{"compound": "MoTa3C4", "space_group": "I4/mmm, tetragonal", "method": "DFT-PBEsol", "N(E) within ~0.2 eV of EF [states/eV per atom]": 0.396, "GH [GPa]": 220.5, "Hill Young's modulus EH [GPa]": 545.8, "single-crystal elastic constant C11 [GPa]": 769.4, "single-crystal elastic constant C12 [GPa]": 130.6, "single-crystal elastic constant C13 [GPa]": 135.8}
{"compound": "HfNb4", "space_group": "C2/m", "system": "on the lattice of TiNb4", "method": "DFT-r2SCAN", "N(E) within ~0.2 eV of EF [states/eV per atom]": 1.246, "GH [GPa]": 41.19, "Hill Young's modulus EH [GPa]": 115.2, "VRH Poisson's ratio": 0.398, "polycrystalline longitudinal sound velocity [km/s]": 4.865, "isotropic aggregate VS [km/s]": 2.004}
{"compound": "L12 Pt3Sn", "space_group": "Pm-3m", "method": "DFT-HSE06", "N(E) within ~0.2 eV of EF [states/eV per atom]": 0.219, "⟨vF⟩ [10⁵ m/s]": 3.881}
{"compound": "ordered Ge1.5Si1.5C", "space_group": "Pm, monoclinic", "method": "DFT-r2SCAN", "N(E) within ~0.2 eV of EF [states/eV per atom]": 0.126}
{"compound": "UCuSn", "space_group": "P63/mmc", "system": "+2% biaxial strain in the (0001) plane", "method": "DFT-PBEsol", "N(E) within ~0.2 eV of EF [states/eV per atom]": 1.315, "spin polarization P close to the Fermi level [%]": 38.66, "largest local magnetic moment (spin contribution) [μ_B]": 2.067, "E_strained − E_unstrained [meV atom⁻¹]": 8.616, "mean biaxial stress (tension positive) [GPa]": 3.575}
{"compound": "PdNi2Co", "space_group": "P4/mmm, tetragonal", "method": "BEEF-vdW", "N(E) within ~0.2 eV of EF [states/eV per atom]": 1.190, "⟨vF⟩ [10⁵ m/s]": 2.926, "spin polarization P close to the Fermi level [%]": -70.04, "largest local magnetic moment (spin contribution) [μ_B]": 1.835, "MCA energy (positive for easy-axis anisotropy) [meV atom⁻¹]": -0.041, "magnetocrystalline anisotropy energy density (positive for an easy axis) [MJ/m³]": -0.538}
{"compound": "In2CuNi5", "space_group": "R-3m, rhombohedral", "method": "DFT-r2SCAN", "N(E) within ~0.2 eV of EF [states/eV per atom]": 0.659}
{"compound": "HgGaSSe", "space_group": "P63mc", "method": "r2SCAN+D3(BJ)", "N(E) within ~0.2 eV of EF [states/eV per atom]": 0.382}
{"compound": "ZrMoSnS6", "space_group": "Cm", "method": "rev-vdW-DF2", "remark": "doubtful", "N(E) within ~0.2 eV of EF [states/eV per atom]": 0.395}
{"compound": "AsSe2", "space_group": "R-3m, rhombohedral", "system": "at the lattice parameters of SbSe2", "method": "rVV10", "remark": "doubtful: it relaxed to a cell whose proportions differ from the given one's by over 8%", "N(E) within ~0.2 eV of EF [states/eV per atom]": 1.077}
{"compound": "Ga5N4P", "space_group": "I-4m2", "method": "DFT-r2SCAN", "N(E) within ~0.2 eV of EF [states/eV per atom]": 0.035}
{"compound": "SrRhIrGe2", "space_group": "I-4m2", "system": "+1.5% biaxial strain in the (110) plane, other dimensions held", "method": "DFT-r2SCAN", "N(E) within ~0.2 eV of EF [states/eV per atom]": 0.248, "E_strained − E_unstrained [meV atom⁻¹]": 5.429, "mean biaxial stress (tension positive) [GPa]": 3.106}
{"compound": "Nb6MoRu", "space_group": "Pmmm", "method": "AM05", "N(E) within ~0.2 eV of EF [states/eV per atom]": 0.683}
{"compound": "WZr2Ge2", "space_group": "P4/mbm, tetragonal", "method": "r2SCAN+SOC", "N(E) within ~0.2 eV of EF [states/eV per atom]": 0.243}
{"compound": "Nb4B2TiSe", "space_group": "P-6m2, hexagonal", "method": "MS-PBEl", "N(E) within ~0.2 eV of EF [states/eV per atom]": 0.688}
{"compound": "MoCo4Ta5", "space_group": "P4/mmm, tetragonal", "method": "HISS", "N(E) within ~0.2 eV of EF [states/eV per atom]": 0.628}
{"compound": "NiPt6ReMn", "space_group": "Fmm2, orthorhombic", "method": "DFT-PBEsol", "remark": "doubtful", "N(E) within ~0.2 eV of EF [states/eV per atom]": 0.922, "spin polarization P close to the Fermi level [%]": -11.50, "largest local magnetic moment (spin contribution) [μ_B]": 2.770}
{"compound": "AgSr5", "space_group": "P4/mmm, tetragonal", "method": "TM", "N(E) within ~0.2 eV of EF [states/eV per atom]": 1.180}
{"compound": "Sn2GePb", "space_group": "P-6m2, hexagonal", "system": "biaxially strained by +1.6% in the (10-10) plane", "method": "TPSS", "N(E) within ~0.2 eV of EF [states/eV per atom]": 0.183}
{"compound": "VTiGe2", "space_group": "Pmm2, orthorhombic", "system": "+3% (100) biaxial strain, out-of-plane dimension fixed", "method": "LAK", "N(E) within ~0.2 eV of EF [states/eV per atom]": 0.621, "⟨vF⟩ [10⁵ m/s]": 4.477}
{"compound": "SnZnY", "space_group": "P6_3/mmc, hexagonal", "method": "DFT (LDA)", "N(E) within ~0.2 eV of EF [states/eV per atom]": 0.494}
{"compound": "TaVSiC3", "space_group": "P3m1, trigonal", "method": "DFT-PBEsol", "N(E) within ~0.2 eV of EF [states/eV per atom]": 0.461}
{"compound": "Ga3CuBa", "space_group": "I4mm, tetragonal", "system": "+2.4% (001) biaxial strain, out-of-plane dimension fixed", "method": "DFT-PBEsol", "N(E) within ~0.2 eV of EF [states/eV per atom]": 0.438, "E_strained − E_unstrained [meV atom⁻¹]": 9.408, "mean biaxial stress (tension positive) [GPa]": 2.871}
{"compound": "TaHf2Se4Te2", "space_group": "C2/m, monoclinic", "system": "+2.25% shear, axes [010] and [001]", "method": "HSE06+D3(BJ)", "N(E) within ~0.2 eV of EF [states/eV per atom]": 0.223}
{"compound": "In2AlAs3", "space_group": "I4/mmm", "system": "on the lattice of In2GaAs3", "method": "DFT-PBEsol", "N(E) within ~0.2 eV of EF [states/eV per atom]": 0.506}
{"compound": "Hf2FeZn", "space_group": "P4/mmm", "method": "PBEsol+SOC", "N(E) within ~0.2 eV of EF [states/eV per atom]": 0.629, "largest local magnetic moment (spin contribution) [μ_B]": 0.688, "maximum absolute local orbital moment [μ_B]": 0.024}
{"compound": "MoNbN2", "space_group": "R-3m, rhombohedral", "system": "3 GPa", "method": "DFT-r2SCAN", "N(E) within ~0.2 eV of EF [states/eV per atom]": 0.661, "⟨vF⟩ [10⁵ m/s]": 5.342}
{"compound": "CaIrSiSn", "space_group": "Cmc2_1, orthorhombic", "system": "2 GPa", "method": "optB88-vdW", "N(E) within ~0.2 eV of EF [states/eV per atom]": 0.304}
{"compound": "Ir3Co3Cr2", "space_group": "Fmmm, orthorhombic", "system": "uniaxially strained by +2.25% along [100], zero transverse strain", "method": "SOGGA", "remark": "doubtful", "N(E) within ~0.2 eV of EF [states/eV per atom]": 0.979, "spin polarization P close to the Fermi level [%]": 36.89, "largest local magnetic moment (spin contribution) [μ_B]": 1.715}
{"compound": "AlCuNi2", "space_group": "P4/mmm, tetragonal", "method": "DFT-HSE06", "N(E) within ~0.2 eV of EF [states/eV per atom]": 0.165, "⟨vF⟩ [10⁵ m/s]": 7.375}
{"compound": "AlPtCoTi", "space_group": "F-43m, cubic", "system": "uniaxially strained by -2.4% along [001]", "method": "DFT-PBEsol", "N(E) within ~0.2 eV of EF [states/eV per atom]": 0.815, "⟨vF⟩ [10⁵ m/s]": 2.289, "spin polarization P close to the Fermi level [%]": -8.49, "largest local magnetic moment (spin contribution) [μ_B]": 1.146, "MCA energy (positive for easy-axis anisotropy) [meV atom⁻¹]": 0.049, "magnetocrystalline anisotropy energy density (positive for an easy axis) [MJ/m³]": 0.577}
{"compound": "CuBa2As2", "space_group": "Cmc2_1, orthorhombic", "method": "MS1", "N(E) within ~0.2 eV of EF [states/eV per atom]": 0.594}